low-density amorphous InGaZnO4 (5.24 g/cm³), Zn atom (neighbours O at 1.96, 1.97, 2.15 and 2.44 Å; H at 1.68 Å; nearest metal Zn at 2.50 Å; 1.68 Å from the defect) at interstitial H (charge -1; as H on metal; nearest metals Zn at 1.7 Å, Zn at 1.8 Å, Zn at 2.9 Å, In at 3.0 Å and Ga at 3.6 Å) | DFT (r2SCAN) (remark: not checked against measurements; a learned potential made the glass; usually not the lowest form at this charge; includes a lasting rearrangement of the glass; without the cell's charged background, about 0.2 eV higher per unit of positive charge; with the core hole its sign may differ) | ΔEB(Zn 1s, initial state) with respect to the pristine-film Zn average: 0.30 eV | initial-state chemical shift of the Zn 1s XPS binding energy from the same atom's defect-free value: -0.34 eV